crystal, system, functional, remark, ground-state Bader charge of Hf [e], q_Bader(Hf) with the core hole (hole charge included) [e]
hydroxylated (-111) surface of monoclinic HfO2 with 2.3 terminal and 2.3 bridging OH groups per nm², "surface Hf atom (bonded to 6 O, and to O of the adsorbate; 1.6 Å below the adsorbate-free surface's top heavy atom) beside the adsorbed product of the step O-H* + O-Ga(OH)2* → (O)2Ga(OH)* + H2O (earlier: GaMe3 binds at O-H and loses Me as CH4, then H2O replaces the grafted group's Me with OH, releasing CH4 (twice)), adsorbed at a surface density of 0.76 × 10¹⁴ per cm²", r²SCAN on r²SCAN+rVV10 geometries, the product may have lower forms, 2.64, 2.77